crystal	space group	theory	remark	formation energy referenced to the R3m phases of In$_4$AlAsSb$_4$ and Ga$_4$AlAsSb$_4$ [meV/atom]
In3GaAlAsSb4	Pm	DFT-LDA	doubtful: it includes the strain energy of another functional's geometry	14.32
InGa7Al2As2Sb8	Pm	r2SCAN meta-GGA	-	9.982